Calculated properties

DFT (PBEsol) run on Cu [Fm-3m], adsorbed atomic P on the (111) surface, unreconstructed, with the B step (close-packed, with a triangular microfacet), on the vicinal (332) surface with terraces 11.7 Å wide, one P per 7.6 Å of step, with P in the terrace's middle, in an hcp hollow, bonded to 3 Cu of the terrace finished: z − z(unrelaxed terrace) = 1.57 Å, shortest phosphorus-copper distance = 2.20 Å
DFT (PBEsol) run on Ru [P63/mmc], adsorbed atomic Br on the (0001) surface, unreconstructed, with the B step (close-packed, with a triangular microfacet), on the vicinal (01-19) surface with terraces 10.5 Å wide on average, between A and B steps in turn, one Br per 8.1 Å of step, with Br in the terrace's middle, in an fcc hollow, bonded to 3 Ru of the terrace finished: z − z(unrelaxed terrace) = 1.98 Å, shortest bromine-ruthenium distance = 2.55 Å